According to r²SCAN + T-matrix, the point defect Rh_C in 3C-silicon carbide (F-43m) (q = +1) (remark: not checked against measurements; the defect's scattering is probably a little low; a weak resonance can come from the cell's size) has a resonant frequency of phonon–defect scattering of 3.1 THz.